First-principles data

[r2SCAN+SOC] Sc8Ta(001) (I4/mmm, tetragonal), slab thickness = 4.5 Å: work function = 3.02 eV
[vdW-DF-C09] Zr2PdZn2(100) (P4/mbm, tetragonal), slab thickness = 10.0 Å: work function = 3.05 eV
[r2SCAN+rVV10] Ni6Cu5Al (Immm), (001) surface, 16.0 Å film: work function = 4.89 eV
[PBEsol] LaCoC(010) (P21/c, monoclinic), slab thickness = 9.4 Å: work function = 2.62 eV
[r2SCAN+rVV10] Mn4GeS8(001) (F-43m, cubic), slab thickness = 4.6 Å: work function = 5.44 eV
[MS-B86bl] Hf2CrN3(001) (I4/mmm, tetragonal), slab thickness = 13.1 Å: work function = 1.87 eV
[PBEsol] Y3GeC (Cmcm), (100) surface, 7.4 Å film (remark: doubtful: the cells may differ in a second way, such as a distortion that only some of them made, so their differences needn't come from the stated change): work function = 2.70 eV
[r2SCAN] Rh3Cu4 (I4/mmm), (110) surface, 3.8 Å film: work function = 4.98 eV
[r2SCAN] Ta2Si (I4/mcm), (100) surface, 9.2 Å film: work function = 3.73 eV
[HSE06] PtCu2Al(110) (F-43m, cubic), slab thickness = 6.3 Å: work function = 4.82 eV
[rev-vdW-DF2] Y2Ni2Cu3(100) (C2/m, monoclinic), slab thickness = 13.2 Å: work function = 3.39 eV
[vdW-DF-cx] MnPt4Ni5 (P4/m), (110) surface, 8.4 Å film: work function = 4.62 eV
[AM05] Fe3Pt4Ni2(100) (C2/m, monoclinic), slab thickness = 15.7 Å: work function = 4.25 eV
[LDA] B2 ScZn(110) (Pm-3m, cubic), slab thickness = 7.0 Å: work function = 3.42 eV
[HSE06] B5PAs2Sb2(010) (Imm2, orthorhombic), slab thickness = 5.2 Å (remark: doubtful): work function = 5.36 eV
[r2SCAN] AgCu4(110) (I4/mmm, tetragonal), slab thickness = 3.8 Å: work function = 4.67 eV
[r2SCAN] Pt4Cu3Sn(100) (I4/mmm, tetragonal), slab thickness = 4.0 Å: work function = 4.98 eV
[HSE06] Nb5Mo4 (I4/mmm), (110) surface, 13.6 Å film: work function = 4.60 eV
[HSEsol] Zr4N, (110) surface slab, ~11 Å thick, outermost Zr replaced by Ti (remark: doubtful: this k-mesh is coarse for a metal): work function = 3.23 eV
[HISS] MgLaSn(100) (P4/nmm, tetragonal), slab thickness = 13.8 Å: work function = 3.46 eV
[r2SCAN] Co5Pt6Ni(001) (Immm, orthorhombic), slab thickness = 16.9 Å: work function = 5.07 eV
[LDA] Sc2SbTe(110) (P4/mmm, tetragonal), slab thickness = 8.7 Å: work function = 3.93 eV
[r2SCAN+SOC] LaSc5Al4 (P4/mmm), (110) surface, 9.5 Å film: work function = 3.43 eV
[HSEsol] Ti2GaN, (11-20) surface slab, thickness t ≈ 9 Å (ordered-cell indices), Fe substitution at the outermost Ti sites (remark: doubtful: this k-mesh is coarse for a metal): work function = 4.28 eV
[r2SCAN] Pd2NiSn4(10-11) (R-3m, rhombohedral), slab thickness = 14.4 Å: work function = 4.45 eV
[HSE06] Hf3P(010) (Cmcm, orthorhombic), slab thickness = 15.4 Å: work function = 4.01 eV
[HSE12] MnFe2Co8Ni(010) (Cmm2, orthorhombic), slab thickness = 5.2 Å (remark: doubtful): work function = 4.00 eV
[LDA] HfTiSi(010) (Pnma, orthorhombic), slab thickness = 9.1 Å: work function = 3.97 eV
[optPBE-vdW] RuIr4(10-11) (R-3m, rhombohedral), slab thickness = 9.3 Å: work function = 5.41 eV
[r2SCAN] V10Co(001) (C2/m, monoclinic), slab thickness = 11.1 Å: work function = 3.96 eV
[rev-vdW-DF2] NbW3Mo2(110) (Imma, orthorhombic), slab thickness = 8.1 Å: work function = 4.10 eV
[PBEsol] ZrNi2Si2 (P4/nmm), (100) surface, 7.6 Å film: work function = 4.43 eV